{"compound": "InP (indium phosphide)", "space_group": "F-43m, No. 216", "system": "vacancy on the P sublattice at the P core of the perfect 60° dislocation, Burgers vector 1/2⟨110⟩, line along ⟨110⟩, glide plane (111), core structure: glide set, with a 5/7 ring and a single period, one defect per 16.7 Å of line", "method": "dielectric-dependent r2SCAN hybrid on r2SCAN geometries", "remark": "the same calculation in r2SCAN missed its lab check in Si; includes the potential of a charged line, which depends on the cell", "defect–dislocation binding energy for q = +1, positive for attraction [eV]": 2.19}
{"compound": "amorphous gallium zinc oxide with an atomic Ga:Zn ratio of 2:1", "system": "H atom (neighbours Ga at 1.67 Å (which has 3 O), Ga at 1.73 Å (3 O); nearest O at 2.53 and 2.65 Å; H at 2.05 Å) at an O vacancy holding two H (charge 0; as two H on metals; the missing O was bonded to 3 Ga; nearest metals Ga at 1.8 Å, Ga at 2.1 Å, Ga at 2.2 Å, Zn at 3.4 Å and Ga at 3.5 Å)", "method": "HSE06 on r2SCAN geometries", "remark": "such values missed their lab check, which had only other elements; a learned potential made the glass", "²H quadrupolar coupling constant (C_Q) [MHz]": 0.099, "EFG asymmetry parameter η": 0.04}
{"compound": "AlI3 adsorbate on Al-terminated Al3Ta(110) bearing 5.7 I atoms nm⁻²", "system": "1.4 nm² cell", "method": "RPBE//rev-vdW-DF2", "remark": "the same calculation in rev-vdW-DF2 missed its lab check on clean surfaces; the layer rearranges into a higher form than its reference, and a lower one may exist; an adsorbed state may be short-lived", "adsorption energy (negative values indicate binding) [eV]": 2.21, "shift in adsorption energy vs. the clean surface (positive if weaker) [eV]": 3.78}
{"compound": "SiH3N(CH3)2 on Ni/Si-terminated NiSi(111) with 2.6 preadsorbed PF3 per nm²", "system": "1.16 nm² cell", "method": "optB88-vdW//rev-vdW-DF2", "remark": "the same calculation in rev-vdW-DF2 missed its lab check on clean surfaces; the layer rearranges into a higher form than its reference, and a lower one may exist; an adsorbed state may be short-lived; it may split as it lands; it binds differently on the clean surface", "shift in adsorption energy vs. the clean surface (positive if weaker) [eV]": 0.04}
{"compound": "otherwise hydrogen-covered silicon (111) face", "system": "those unreacted Si-H bonds that were held in place (5 per cell) around the step SiH2Cl2(g) → SiHCl2* + H* (at two neighbouring top atoms (bare Si and bare Si)), 1.2 nm² cell", "method": "finite-field PBEsol", "remark": "not checked against measurements; the product may have lower forms; each bond is taken as a local mode", "sum of the infrared intensities of their stretching vibrations after the step, for light polarized along the surface normal [km/mol]": 35}
{"compound": "OH-terminated α-cristobalite SiO2(101), 4.9 single SiOH/nm²", "system": "reaction O-WCl3(OH)* + H2O → O-WCl2(OH)2* + HCl (co-reactant's ligand exchange; following O-H* + WCl5 → O-WCl4* + HCl and then O-WCl4* + H2O → O-WCl3(OH)* + HCl; the grafted W is bonded to one O and one OH of the surface), 1.63 nm² cell", "method": "rev-vdW-DF2//r2SCAN+rVV10", "remark": "not checked against measurements", "E_ads of the unreacted molecule (negative = bound) [eV]": -1.10, "energy of reaction between isolated reactants and isolated products [eV]": 0.16, "reaction energy at the most stable site found, from separated reactants to separated products [eV]": 0.16, "reaction energy from separated reactants to adsorbed products, before desorption [eV]": -0.22, "desorption energy E_des (gaseous product) [eV]": 0.38}
{"compound": "3C-SiC (F-43m) with Mn on 3.12% of the Si sites (1.5×10²¹ cm⁻³)", "system": "periodic array of neutral dopants, at the undoped r2SCAN lattice, no spin-orbit coupling", "method": "TASK on r2SCAN geometries", "remark": "not checked against measurements", "CB group velocity divided by that of the pristine host, corrected for supercell folding and taken at the level one electron per impurity atom would reach": 0.90, "unfolded conduction-band spectral weight at the Fermi level expected for one electron per dopant [%]": 84, "site-projected CB weight on Mn (at the filling level for 1 electron/dopant) [%]": 15, "percentage contribution of the replaced atom to the undoped conduction band, at the level it would fill to if each dopant gave one electron [%]": 2.3}
{"compound": "ZnInGaO4", "space_group": "R3m", "system": "Na on Ga's site, ordered model, charge -2", "method": "HSE06 (partly with r2SCAN force constants) + T-matrix", "remark": "not checked against measurements; the defect's scattering is probably a little low; a charged defect's resonance can depend on the cell's size; the real, disordered material conducts heat much less well", "first (lowest) phonon-scattering resonance frequency, from phase shifts, whether sharp or broad [THz]": 2.4}
{"compound": "amorphous In-Ga-Zn oxide (In:Ga:Zn = 2:3:1)", "system": "O atom (neighbours Ga at 1.99 Å (which has 5 O), Ga at 2.04 Å (5 O), In at 2.13 Å (4 O), In at 2.20 Å (6 O); 2.48 Å from the defect) at interstitial H (charge -1; as H on metal; nearest metals Ga at 1.7 Å, In at 1.9 Å, Ga at 2.8 Å, Ga at 3.0 Å and Ga at 3.0 Å)", "method": "HSE06 ΔSCF on r2SCAN geometries", "remark": "not checked against measurements; a learned potential made the glass; usually not the lowest form at this charge; without the cell's charged background, about 0.2 eV higher per unit of positive charge", "O 1s chemical shift in binding energy, referenced to the average of all O sites in the defect-free film [eV]": -0.26}
{"compound": "cubic yttrium oxide", "space_group": "Ia-3, No. 206", "system": "defect pair of an aluminum dopant on an yttrium site and an oxygen interstitial, charge 0, on the Y site with 6 O at 2.25 to 2.33 Å", "method": "r²SCAN", "partial charge q from Bader analysis of one O atom 2.7 Å away from the defect center, the higher in signed value of 2 types there [e]": -1.43, "Y Bader charge (one atom, 3.2 Å from the defect center) [e]": 2.21, "q_Bader(Y) averaged over 2 atoms 3.4 Å from the defect center [e]": 2.21, "q_Bader(Y) averaged over 3 atoms 3.6 Å from the defect center [e]": 2.20, "O Bader charge (one atom, 3.6 Å from the defect center) [e]": -1.46, "q_Bader(O) averaged over 2 atoms 3.9 Å from the defect center [e]": -1.46}
{"compound": "reaction Rh(cod)(Cp)* + O* → Rh(Cp)* + cyclo[CH(O)CH2CH2CHCHCH2CH2CH]* on Rh(100)", "system": "cod: 1,5-cyclooctadiene", "method": "r2SCAN+rVV10//rev-vdW-DF2", "remark": "the same calculation in rev-vdW-DF2 missed its lab check; the path may rise further; the barrier may be too low, as DFT didn't follow the whole path; only an estimate, as no saddle converged", "activation barrier from reactants adsorbed at infinite separation [eV]": 2.37}
{"compound": "gas-phase ligand exchange Ti(N(CH3)2)3Cp + Si2H6 → TiH(N(CH3)2)2Cp + CH3N(CH3)SiH2SiH3", "method": "r2SCAN-D4//ωB97X-D3(BJ)", "remark": "not checked against measurements", "ΔH of reaction at 298 K [kJ mol⁻¹]": 44.0}